amorphous HfO2 surface bearing 6.7 OH groups per nm², reaction Hf(NMe2)4 → HfC8H24N4(H)* (in which the surface's O-H bond parts, with what it took from the surface in brackets; Hf(NMe2)4 = tetrakis(dimethylamido)hafnium) at a full inhibitor layer of pinacolborane (bound by HBpin + H* → BC6H12O2* + H2; 3.3 per nm²), in-plane cell area 1.19 nm², pressure of the gas 10 Pa by transition-state theory on r²SCAN+rVV10 (remark: not checked against measurements; a higher saddle may lie on the way; one patch of a glass that a learned potential made; with estimated vibrations) -> Arrhenius activation energy of the reaction from the adsorbed state (250 °C) 3.01 eV, log10 of the prefactor of the reaction from the adsorbed state in s⁻¹ (250 °C) 9.9, log10 of the rate constant of the reaction from the adsorbed state in s⁻¹ (250 °C) -19.1, log10 of the reverse rate constant in s⁻¹ (250 °C) 6.1, log10 of the forward rate per site in s⁻¹, ignoring the reverse reaction (250 °C) -28.7
bare (100) face of TiN, reaction C8H10N* + H2 → PhNMe2 + H* at a full inhibitor layer of N,N-dimethylaniline (bound by PhNMe2 → C8H10N* + ½ H2; 2.2 per nm²), in-plane cell area 1.78 nm², pressure of the gas 10 Pa by transition-state theory on rev-vdW-DF2//r²SCAN+rVV10 (remark: r2SCAN+rVV10 missed its lab check on layers' densities and losses) -> Arrhenius activation energy of the reaction from the adsorbed state (250 °C) 0.67 eV, log10 of the rate constant of the reaction from the adsorbed state in s⁻¹ (250 °C) 3.5, log10 of the reverse rate constant in s⁻¹ (250 °C) 5.6, Arrhenius activation energy of desorption of the gaseous product (250 °C) 1.23 eV, log10 of the rate constant of desorption of the gaseous product in s⁻¹ (250 °C) 7.3, log10 of the reaction probability per collision (250 °C) -9.3
Cu2O(100) with 5.6 bridging OH per nm² (a model of copper's native oxide), reaction O-H* + hexyne → O-(hexyne·H)* (with one of the surface's O pulled off it and onto the C; hexyne = 3-hexyne), 1.43 nm² cell, gas at 10 Pa by transition-state theory on HSE06-D3(BJ)//r²SCAN+rVV10 (remark: r2SCAN+rVV10 missed its lab check on sticking probabilities; a lower path may exist) -> Arrhenius activation energy of the reaction from the adsorbed state (250 °C) 1.93 eV, log10 of the rate constant of the reaction from the adsorbed state in s⁻¹ (250 °C) -7.3, log10 of the reverse rate constant in s⁻¹ (250 °C) -11.7, log10 of the reaction probability per collision (250 °C) -16.9
Ru(0001) slab carrying a complete H adlayer in the fcc hollows, reaction Hf(NMe2)4 → C8H23HfN4* + H* (by C-H scission; Hf(NMe2)4 = tetrakis(dimethylamido)hafnium), in-plane cell area 1.01 nm², pressure of the gas 10 Pa by transition-state theory on optB88-vdW//r²SCAN+rVV10 (remark: r2SCAN+rVV10 missed its lab check on sticking probabilities; another reaction may be faster; from a constrained structure, not a true saddle; with estimated vibrations) -> Arrhenius activation energy of the reaction from the adsorbed state (250 °C) 1.11 eV, log10 of the rate constant of the reaction from the adsorbed state in s⁻¹ (250 °C) 3.2, log10 of the reverse rate constant in s⁻¹ (250 °C) 11.7, log10 of the reaction probability per collision (250 °C) -6.5
amorphous Si3N4 with 4.3 NH2 and 4.3 NH per nm², reaction N-H* + Ru(EtCp)2 → N-Ru(EtCp)* + EtCpH (Ru(EtCp)2 = bis(ethylcyclopentadienyl)ruthenium) at a full inhibitor layer of pinacolborane (bound by HBpin + H* → BC6H12O2* + H2; 1.7 per nm²), 1.16 nm² cell, gas at 10 Pa by transition-state theory on HSE06-D3(BJ)//r²SCAN+rVV10 (remark: not checked against measurements; its edge-sharing tetrahedra may be unusually reactive; one patch of a glass that a learned potential made; the slab has a lower form; with estimated vibrations) -> Arrhenius activation energy of the reaction from the adsorbed state (250 °C) 2.69 eV, log10 of the rate constant of the reaction from the adsorbed state in s⁻¹ (250 °C) -13.0, log10 of the reverse rate constant in s⁻¹ (250 °C) 9.7, Arrhenius activation energy of desorption of the gaseous product (250 °C) 0.97 eV, log10 of the rate constant of desorption of the gaseous product in s⁻¹ (250 °C) 9.0, log10 of the reaction probability per collision (250 °C) -25.6
bare W(110) slab, reaction [C4H9S]* + MoO2Cl2 → Cl* + [C4H9S]MoO2Cl* at a full inhibitor layer of butanethiol (bound by BuSH → C4H9S* + ½ H2; 6.1 per nm²), in-plane cell area 1.48 nm², pressure of the gas 10 Pa by transition-state theory on r²SCAN+rVV10 (remark: not checked against measurements; from a constrained structure, not a true saddle; the adsorbed precursor is ionized, so this holds only at about one per cell; the top may be a constrained point on the way into the layer; with estimated vibrations) -> Arrhenius activation energy of the reaction from the adsorbed state (400 °C) 2.15 eV, log10 of the prefactor of the reaction from the adsorbed state in s⁻¹ (400 °C) 12.0, log10 of the rate constant of the reaction from the adsorbed state in s⁻¹ (400 °C) -4.1
amorphous WO3 with 4.1 OH per nm² (a model of tungsten's native oxide), carrying the product of Ru(PhEt)(Et-chd) → Ru(PhEt)* + Et-chd, reaction Ru(PhEt)* + H2 → RuH(PhEt)* + H* (with that H on an atom that held the fragment), in-plane cell area 1.46 nm², pressure of the gas 10 Pa by transition-state theory on optB88-vdW//r²SCAN+rVV10 (remark: not checked against measurements; a lower path may exist; its electronic state is in doubt; one patch of a glass that a learned potential made; the precursor's own reaction is doubtful) -> Arrhenius activation energy of the reaction from the adsorbed state (250 °C) 0.50 eV, log10 of the rate constant of the reaction from the adsorbed state in s⁻¹ (250 °C) 7.4, log10 of the forward rate per site in s⁻¹, ignoring the reverse reaction (250 °C) -0.1
Si0.5Ge0.5(100)-(2×1), with one H on each dimer atom, reaction Ru(dmbd)(CO)3 → Ru(dmbd)(CO)2* + CO (Ru(dmbd)(CO)3 = tricarbonyl(2,3-dimethylbutadiene)ruthenium), 1.22 nm² cell, gas at 10 Pa by transition-state theory on optB88-vdW//r²SCAN+rVV10 (remark: r2SCAN+rVV10 missed its lab check on sticking probabilities; one random arrangement of the alloy; with estimated vibrations) -> Arrhenius activation energy of the reaction from the adsorbed state (250 °C) 1.49 eV, log10 of the rate constant of the reaction from the adsorbed state in s⁻¹ (250 °C) -0.7, log10 of the reverse rate constant in s⁻¹ (250 °C) 5.7, log10 of the reaction probability per collision (250 °C) -12.5
amorphous SiO2 surface bearing 4.1 OH groups per nm², reaction [C6H5O3P]H* + HfCl4 → [C6H5O3P]HfCl3* + HCl at a full inhibitor layer of phenylphosphonic acid (bound by PhPO3H2 + OH* → PC6H6O3* + H2O; 3.4 per nm²), less one molecule per cell,, in-plane cell area 1.45 nm², pressure of the gas 10 Pa by transition-state theory on ωB97M-V//r²SCAN+rVV10 (remark: not checked against measurements; from a constrained structure, not a true saddle; one patch of a glass that a learned potential made; the constraint may raise the top; the products lie above the transition state; the slab has a lower form; with estimated vibrations) -> Arrhenius activation energy of the reaction from the adsorbed state (250 °C) 0.29 eV, log10 of the rate constant of the reaction from the adsorbed state in s⁻¹ (250 °C) 10.4, log10 of the reaction probability per collision (250 °C) 0.0
bare Cu(111) slab, reaction Ru(tmm)(CO)3 → Ru(tmm)(CO)2* + CO* (Ru(tmm)(CO)3 = tricarbonyl(trimethylenemethane)ruthenium) at a full inhibitor layer of (dimethylamino)dimethyl(octyl)silane (bound by SiMe2(nOct)(NMe2) → SiC12H28N* + ½ H2; 1.3 per nm²), in-plane cell area 1.48 nm², pressure of the gas 10 Pa by transition-state theory on r²SCAN+rVV10 (remark: not checked against measurements; from a constrained structure, not a true saddle; the inhibitors move aside, over an unknown barrier; the top may be a constrained point on the way into the layer; with estimated vibrations) -> Arrhenius activation energy of the reaction from the adsorbed state (250 °C) 0.96 eV, log10 of the prefactor of the reaction from the adsorbed state in s⁻¹ (250 °C) 12.1, log10 of the rate constant of the reaction from the adsorbed state in s⁻¹ (250 °C) 2.8, log10 of the reverse rate constant in s⁻¹ (250 °C) -0.5, log10 of the forward rate per site in s⁻¹, ignoring the reverse reaction (250 °C) -6.0
amorphous MoO3 with 4.1 OH per nm² (a model of molybdenum's native oxide), carrying the product of O-H* + Ru(acac)2(CO)2 → O-Ru(acac)(CO)2* + Hacac, reaction Ru(acac)(CO)2* + H2 → RuH(CO)2* + Hacac, 1.46 nm² cell, gas at 10 Pa by transition-state theory on HSE06-D3(BJ)//r²SCAN+rVV10 (remark: not checked against measurements; a lower path may exist; one patch of a glass that a learned potential made; the precursor's own reaction is doubtful) -> Arrhenius activation energy of the reaction from the adsorbed state (250 °C) 1.86 eV, log10 of the rate constant of the reaction from the adsorbed state in s⁻¹ (250 °C) -6.1, log10 of the reverse rate constant in s⁻¹ (250 °C) -6.2, log10 of the reaction probability per collision (250 °C) -19.0
w-CoO(0001) with a bridging OH density of 5.7 × 10¹⁴ cm⁻² (Co native oxide model), reaction Ru(acac)2(CO)2 → Ru(acac)(CO)2* + acac* (Ru(acac)2(CO)2 = bis(acetylacetonato)dicarbonylruthenium), in-plane cell area 1.40 nm², pressure of the gas 10 Pa by transition-state theory on HSE06-D3(BJ)//r²SCAN+rVV10 (remark: r2SCAN+rVV10 missed its lab check on sticking probabilities; a lower path may exist; a lower, reacted state exists) -> Arrhenius activation energy of the reaction from the adsorbed state (250 °C) 1.10 eV, log10 of the rate constant of the reaction from the adsorbed state in s⁻¹ (250 °C) 1.0, log10 of the reverse rate constant in s⁻¹ (250 °C) -0.8, log10 of the forward rate per site in s⁻¹, ignoring the reverse reaction (250 °C) -4.7
hydroxylated (0001) surface of hexagonal La2O3 with 10.0 OH groups per nm², reaction [C4H9S]* + Ru(tmm)(CO)3 → [C4H9S]Ru(tmm)(CO)2* + CO (Ru(tmm)(CO)3 = tricarbonyl(trimethylenemethane)ruthenium) at a full inhibitor layer of butanethiol (bound by BuSH + OH* → C4H9S* + H2O; 5.8 per nm²), less one molecule per cell,, in-plane cell area 1.20 nm², pressure of the gas 10 Pa by transition-state theory on rev-vdW-DF2//r²SCAN+rVV10 (remark: not checked against measurements; a higher saddle may lie on the way; a spectator ligand has slipped on or left its metal; an unconfirmed saddle; other bonds change too; the slab has a lower form; the surface has many forms, and lower ones may exist; with estimated vibrations) -> Arrhenius activation energy of the reaction from the adsorbed state (250 °C) 3.47 eV, log10 of the rate constant of the reaction from the adsorbed state in s⁻¹ (250 °C) -21.1, log10 of the reverse rate constant in s⁻¹ (250 °C) 4.6, log10 of the reaction probability per collision (250 °C) -34.2
bare Ir(111) slab, reaction MoO2Cl2 → MoO2Cl* + Cl* at a full inhibitor layer of (dimethylamino)trimethylsilane (bound by SiMe3(NMe2) → SiC5H14N* + ½ H2; 1.9 per nm²), in-plane cell area 1.59 nm², pressure of the gas 10 Pa by transition-state theory on r²SCAN+rVV10 (remark: not checked against measurements; from a constrained structure, not a true saddle; the inhibitors move aside, over an unknown barrier; the top may be a constrained point on the way into the layer; with estimated vibrations) -> Arrhenius activation energy of the reaction from the adsorbed state (400 °C) 0.85 eV, log10 of the prefactor of the reaction from the adsorbed state in s⁻¹ (400 °C) 13.7, log10 of the rate constant of the reaction from the adsorbed state in s⁻¹ (400 °C) 7.3, log10 of the reverse rate constant in s⁻¹ (400 °C) 3.0, log10 of the forward rate per site in s⁻¹, ignoring the reverse reaction (400 °C) 0.6
OH-terminated wurtzite ZnO(0001) with a bridging hydroxyl density of 5.6 nm⁻², reaction MoF6 → MoF5* + F*, in-plane cell area 1.08 nm², pressure of the gas 10 Pa by transition-state theory on HSE06-D3(BJ)//r²SCAN+rVV10 (remark: r2SCAN+rVV10 missed its lab check on sticking probabilities; includes a rearrangement of the surface; other bonds change too; the polar slab has an unscreened field) -> Arrhenius activation energy of the reaction from the adsorbed state (250 °C) 0.16 eV, log10 of the rate constant of the reaction from the adsorbed state in s⁻¹ (250 °C) 11.6, log10 of the forward rate per site in s⁻¹, ignoring the reverse reaction (250 °C) 4.2